Calculated properties

Crystal	Space group	System	Functional	Result	measured
Mg14SiBi	Amm2	-1.5% biaxial strain in the (001) plane	GGA-PBE	lattice parameter a 10.07 Å; cell length b 6.390 Å; c-axis length 11.16 Å; density 2.671 g/cm³; mean NN distance 3.076 Å; minimum distance from Mg to its nearest neighbors 2.999 Å	-
NbW2MoS8	Pmm2, no. 25	-2% biaxial strain in the (010) plane	PBE+D3(BJ)	lattice parameter a 3.129 Å; cell length b 12.04 Å; c-axis length 5.427 Å; density 6.603 g/cm³; mean NN distance 2.400 Å; minimum distance from Mo to its nearest neighbors 2.396 Å	-
InGa2Al3As6	Pm, no. 6	-	GGA-PBEsol	lattice parameter a 7.046 Å; cell length b 4.065 Å; c-axis length 9.958 Å; density 4.568 g/cm³; mean NN distance 2.471 Å; interaxial angle β in the conventional cell 90.05 °	-
Sr6MnNb2O12	C2/m, no. 12	-	PBE+U	lattice parameter a 17.23 Å; cell length b 5.762 Å; c-axis length 7.032 Å; interaxial angle β in the conventional cell 113.9 °	-
Al2B4N5P	Cm, no. 8	at 1 GPa	r2SCAN+rVV10	lattice parameter a 14.52 Å; cell length b 2.574 Å; c-axis length 8.184 Å; density 2.351 g/cm³; mean NN distance 1.543 Å; minimum distance from Al to its nearest neighbors 1.738 Å	-
Sb2Te3	C2/c, no. 15	at 2 GPa	PBE+D3(BJ)	lattice parameter a 9.772 Å; cell length b 7.742 Å; c-axis length 7.773 Å; density 7.410 g/cm³; mean NN distance 2.957 Å	Sb2Te3 (R-3m) at ambient pressure: density 6.29 g/cm³ (solid at its melting point)
SrZrNi4P4	C2/m, no. 12	-1% biaxial strain in the (100) plane	GGA-PBEsol	lattice parameter a 10.14 Å; cell length b 3.772 Å; c-axis length 7.600 Å; density 6.614 g/cm³; mean NN distance 2.339 Å; minimum distance from Sr to its nearest neighbors 2.944 Å	-
Ge2SiN4	Pm	-	DFT-LDA	lattice parameter a 7.853 Å; cell length b 3.007 Å; c-axis length 7.864 Å; density 4.727 g/cm³; mean NN distance 1.775 Å; interaxial angle β in the conventional cell 119.8 °	-